Q: What does SevenNet-0 (machine-learned potential) give for the (111) cuprite-type silver oxide surface (10.9 Å film)?
A: The surface energy per unit area is 0.46 J/m2.